Ce2InGe2 (space group P4/mbm); r²SCAN; density of states within about 0.4 eV of the Fermi level 0.961 states/eV per atom; spin polarisation near the Fermi level 49.90 %; largest spin moment on one atom 0.899 μB
Zr2CuGe4 (space group Cmcm), substitutional aluminum impurity at the germanium site (site 2 of 4), 12.5% Al; r²SCAN; density of states within about 0.4 eV of the Fermi level 0.324 states/eV per atom
Sr4Zn (space group Pm-3m), neutral missing zinc atom, 35-atom cell; GGA-PBEsol; density of states within about 0.4 eV of the Fermi level 1.373 states/eV per atom
ScMnFe2C (space group P4/mmm), substitutional silicon impurity at the carbon site, 1 in 8; GGA-PBEsol; density of states within about 0.4 eV of the Fermi level 0.983 states/eV per atom; largest spin moment on one atom 1.603 μB
SrMg2Zn9 (space group C2/m), neutral missing zinc atom (site 2 of 3), 36-atom cell; r2SCAN+rVV10; density of states within about 0.4 eV of the Fermi level 0.281 states/eV per atom
K8Na3Tl13 (space group R-3m), substitutional barium impurity at the potassium site (12-fold site), 1 in 8; HSE06; density of states within about 0.4 eV of the Fermi level 0.214 states/eV per atom
Mg3RhAg2 (space group P-3m1); r2SCAN+D3(BJ)-ATM; density of states within about 0.4 eV of the Fermi level 0.307 states/eV per atom
Pt7PdGe2Si6 (space group Pm); HSE06; density of states within about 0.4 eV of the Fermi level 0.210 states/eV per atom
Hf2Pd9Sn (space group P4/mmm), Ta substituting for Hf, 1 in 4; HSE06; density of states within about 0.4 eV of the Fermi level 0.227 states/eV per atom
HfZrSe2Te2 (space group P3m1), In substituting for Zr (site 1 of 2), 1 in 6; HSE06+D3(BJ); density of states within about 0.4 eV of the Fermi level 0.153 states/eV per atom
LaPdSi (space group P6_3/mmc), substitutional arsenic impurity at the silicon site, 1 in 8; HSE06; density of states within about 0.4 eV of the Fermi level 0.529 states/eV per atom
YSc2AlC (space group P4/mmm); optB88-vdW (remark: doubtful: the average over energy may be far from the value at the Fermi level itself, and can even change the other way); density of states within about 0.4 eV of the Fermi level 0.432 states/eV per atom